Task: estimate the ωB97X-D3(BJ) result for the reactant complex of the gas-phase abstraction Ir(EtCp)(CO)2 + NH2 → Ir(cyclo[C(CH2CH2)CHCHCHCH])(CO)2 + NH3 (doublet).
Answer: C–H separation for the bond that undergoes scission in the reaction 1.10 angstrom, MBO(C–H) for the bond broken during the reaction 0.96, N–H distance (bond formed in the reaction) 3.25 angstrom and Mayer bond order for the nitrogen–hydrogen bond established in the course of the reaction 0.00

Q: What does ωB97X-D3(BJ) give for the transition state of the gas-phase abstraction Ni(dmap)2 + CH3 → Ni(CH3N(CH3)CH2CH(CH2)O)(dmap) + CH4 (doublet path; dmap: 1-dimethylamino-2-propoxide)?
A: The r_C–H (breaking bond) is 1.32 angstrom, the breaking-bond C-H MBO is 0.53, the r_C–H (forming bond) is 1.36 angstrom and the Mayer bond order of the incipient C···H bond is 0.54.

Task: estimate the ωB97X-D3(BJ) result for the entrance complex for the AlH(CH2)(CH3) + OH abstraction channel of the gas-phase O + AlH(CH3)2 reaction (triplet).
Answer: C–H separation for the bond that undergoes scission in the reaction 1.09 angstrom, MBO(C–H) for the bond broken during the reaction 0.95, O–H distance (bond formed in the reaction) 3.10 angstrom and Mayer bond order for the oxygen–hydrogen bond established in the course of the reaction 0.00

Q: What does ωB97X-D3(BJ) give for the reactant complex of the gas-phase abstraction Co(EtCp)2 + OH → Co(cyclo[C(CHCH3)CHCHCHCH])(EtCp) + H2O (triplet)?
A: The C–H separation for the bond that undergoes scission in the reaction is 1.10 angstrom, the MBO(C–H) for the bond broken during the reaction is 0.91, the O–H distance (bond formed in the reaction) is 2.76 angstrom and the Mayer bond order for the oxygen–hydrogen bond established in the course of the reaction is 0.00.

Task: estimate the ωB97X-D3(BJ) result for the Zn(CH2)(CH3) + NH3 abstraction channel of the gas-phase Zn(CH3)2 + NH2 reaction.
Answer: d(C-H) for the reacting bond of reactant 1 1.10 angstrom, Mayer bond order of the reacting C-H bond in the first reactant 0.96, Zn partial charge in the first reactant (Hirshfeld scheme) 0.48 e and net atomic charge on the first reactant's reaction-site C from Hirshfeld population analysis -0.32 e

Q: What does ωB97X-D3(BJ) give for the Al(CH3)3 + CF3 → Al(CH2)(CH3)2 + CHF3 TS (abstraction, gas phase) (doublet path)?
A: The r_C–H (breaking bond) is 1.28 angstrom, the breaking-bond C-H MBO is 0.59, the r_C–H (forming bond) is 1.44 angstrom and the Mayer bond order of the incipient C···H bond is 0.41.

Task: estimate the ωB97X-D3(BJ) result for the product complex of the gas-phase abstraction Cu(iPr-amd) + O → Cu(CH3CH(CH3)NC(CH2)NCH(CH3)CH3) + OH (triplet; iPr-amd: N,N'-diisopropylacetamidinate).
Answer: C–H separation for the bond that undergoes scission in the reaction 5.99 angstrom, MBO(C–H) for the bond broken during the reaction 0.00, O–H distance (bond formed in the reaction) 0.96 angstrom and Mayer bond order for the oxygen–hydrogen bond established in the course of the reaction 0.95

Task: estimate the ωB97X-D3(BJ) result for the product complex of the gas-phase abstraction Ir(Me-amd)(CO)2 + O → Ir(CH3NC(CH3)NCH2)(CO)2 + OH (triplet; Me-amd: N,N'-dimethylacetamidinate).
Answer: C–H separation for the bond that undergoes scission in the reaction 4.32 angstrom, MBO(C–H) for the bond broken during the reaction 0.00, O–H distance (bond formed in the reaction) 0.96 angstrom and Mayer bond order for the oxygen–hydrogen bond established in the course of the reaction 0.97

Task: estimate the ωB97X-D3(BJ) result for the reactant complex of the gas-phase abstraction Ir(EtCp)(CO)2 + OH → Ir(cyclo[C(CH2CH2)CHCHCHCH])(CO)2 + H2O (doublet).
Answer: C–H separation for the bond that undergoes scission in the reaction 1.10 angstrom, MBO(C–H) for the bond broken during the reaction 0.97, O–H distance (bond formed in the reaction) 2.64 angstrom and Mayer bond order for the oxygen–hydrogen bond established in the course of the reaction 0.00

Q: What does ωB97X-D3(BJ) give for the transition state of the gas-phase abstraction Zn(CH3)2 + NH2 → Zn(CH2)(CH3) + NH3 (doublet path)?
A: The r_C–H (breaking bond) is 1.29 angstrom, the breaking-bond C-H MBO is 0.58, the r_N–H (forming bond) is 1.31 angstrom and the Mayer bond order of the incipient N···H bond is 0.49.

Task: estimate the ωB97X-D3(BJ) result for the transition state for gas-phase oxidative addition of CH4 to IrCl3 to give IrH(CH3)Cl3 (triplet path).
Answer: r_C–H (breaking bond) 1.69 angstrom, breaking-bond C-H MBO 0.23, r_Ir–C (forming bond) 2.12 angstrom, Mayer bond order of the incipient Ir···C bond 0.73, r_Ir–H (forming bond) 1.55 angstrom and Mayer bond order of the incipient Ir···H bond 0.77

Q: What does ωB97X-D3(BJ) give for the transition state of the gas-phase abstraction Zn(C2H5)2 + O → Zn(C2H4)(C2H5) + OH (triplet path)?
A: The r_C–H (breaking bond) is 1.36 angstrom, the breaking-bond C-H MBO is 0.51, the r_O–H (forming bond) is 1.16 angstrom and the Mayer bond order of the incipient O···H bond is 0.51.

Q: What does ωB97X-D3(BJ) give for the gas-phase abstraction Ru(dmbd)(CO)3 + Br → Ru(CH3C(CH2)C(CH2)CH2)(CO)3 + HBr (dmbd: 2,3-dimethylbutadiene)?
A: The d(C-H) for the reacting bond of reactant 1 is 1.10 angstrom, the Mayer bond order of the reacting C-H bond in the first reactant is 0.96, the Ru partial charge in the first reactant (Hirshfeld scheme) is 0.29 e and the net atomic charge on the first reactant's reaction-site C from Hirshfeld population analysis is -0.11 e.

Task: estimate the ωB97X-D3(BJ) result for the transition state of the gas-phase abstraction Ru(Me-amd)2(CO)2 + OH → Ru(CH3NC(CH2)NCH3)(Me-amd)(CO)2 + H2O (doublet path; Me-amd: N,N'-dimethylacetamidinate).
Answer: r_C–H (breaking bond) 1.21 angstrom, breaking-bond C-H MBO 0.69, r_O–H (forming bond) 1.33 angstrom and Mayer bond order of the incipient O···H bond 0.36

Q: What does ωB97X-D3(BJ) give for the transition state of the gas-phase abstraction Rh(Me-amd)(CO)2 + O → Rh(CH3NC(CH2)NCH3)(CO)2 + OH (triplet path; Me-amd: N,N'-dimethylacetamidinate)?
A: The r_C–H (breaking bond) is 1.36 angstrom, the breaking-bond C-H MBO is 0.50, the r_O–H (forming bond) is 1.19 angstrom and the Mayer bond order of the incipient O···H bond is 0.49.

Q: What does ωB97X-D3(BJ) give for the gas-phase abstraction Ir(acac)(cod) + CH3 → Ir(cyclo[CH2CH2CHCHCH2CHCHCH])(acac) + CH4 (acac: acetylacetonate, cod: 1,5-cyclooctadiene)?
A: The d(C-H) for the reacting bond of reactant 1 is 1.10 angstrom, the Mayer bond order of the reacting C-H bond in the first reactant is 0.94, the Ir partial charge in the first reactant (Hirshfeld scheme) is 0.20 e and the net atomic charge on the first reactant's reaction-site C from Hirshfeld population analysis is -0.07 e.